First-principles data

formula, case, method, remark, O-Zr bond distance [Å], substrate–adsorbate bond distance d(O–C) [Å]
bare monoclinic ZrO2(-111), "surface O atom (bonded to Zr, and to C of the adsorbate; 0.5 Å above the adsorbate-free surface's top heavy atom) beside reacted CF2 (split into CF (on O and Zr) and F (on Zr)), coverage 0.75 per nm²", r²SCAN+rVV10, other products may be lower, 2.29, 1.23